Simulation summary

PBE predicts that triclinic HfZr3O8 in P1 has a hole mass (harmonic mean over directions) of 1.892 m_e and an energy of mixing from HfO2 and ZrO2 in the Pca21 structure of 0.368 meV/atom.
PBE+D3(BJ) predicts that monoclinic Hf3ZrN4Cl4 in Cm has a hole mass (harmonic mean over directions) of 0.975 m_e.
PBEsol gives a nanosheet of SnPtS4 a hole mass (harmonic mean over directions) of 0.483 m_e.
r2SCAN+D3(BJ) gives monoclinic Ga6TeSe5 in Cm a hole mass (harmonic mean over directions) of 0.307 m_e.
LDA predicts that a nanosheet of monoclinic Bi3SbSe3Te3 in Pm (1-layer slab) has a hole mass (harmonic mean over directions) of 0.478 m_e.
LDA gives a nanosheet of 2H-tin disulfide in P-3m1 (1-layer slab) a hole mass (harmonic mean over directions) of 0.443 m_e.
vdW-DF-C09 predicts that monoclinic Mg4Zn2S3Te3 in Cm has a hole mass (harmonic mean over directions) of 0.440 m_e and an energy of mixing from Mg2STe and Zn2STe in the P3m1 structure of 2.956 meV/atom.
PBEsol gives Na5Cl3Br2 in C2/m (remark: doubtful) a hole mass (harmonic mean over directions) of 1.361 m_e.
GLLB-SC predicts that rhombohedral SiGe5N8 in R-3m (remark: doubtful) has a hole mass (harmonic mean over directions) of 0.788 m_e.
LDA gives InAlO3 in Cm (remark: doubtful) a hole mass (harmonic mean over directions) of 2.899 m_e.
BLYP predicts that Cs2HI in P4/mbm has a hole mass (harmonic mean over directions) of 4.118 m_e, a shear modulus (Hill average) of 4.53 GPa, a Young's modulus (Hill average) of 11.88 GPa, an elastic constant C11 of 18.62 GPa, an elastic constant C12 of 6.36 GPa and an elastic constant C13 of 4.39 GPa.
PBEsol gives YAlO3 in P3m1 a hole mass (harmonic mean over directions) of 1.280 m_e.
r2SCAN+rVV10 predicts that a nanosheet of tetragonal PbZnO2 in P4mm (number of layers: 3) has a hole mass (harmonic mean over directions) of 0.546 m_e.
r²SCAN predicts that a nanosheet of Mo2Se3Te has a hole mass (harmonic mean over directions) of 0.636 m_e.
GFN1-xTB (tight binding) gives triclinic NaLiAg8Cl10 in P-1 (remark: doubtful: it relaxed to a cell whose proportions differ from the given one's by over 8%) a hole mass (harmonic mean over directions) of 3.054 m_e, a shear modulus (Hill average) of 9.58 GPa, a Young's modulus (Hill average) of 26.94 GPa, a highest zone-centre vibration of the computed cell of 316.9 cm⁻¹, an energy of mixing from NaAg4Cl5 and LiAg4Cl5 in the C2/m structure of -7.805 meV/atom and a Poisson's ratio (Hill average) of 0.406.
LDA gives a nanosheet of monoclinic Sn2S3Se in Cm (number of layers: 2) a hole mass (harmonic mean over directions) of 0.438 m_e.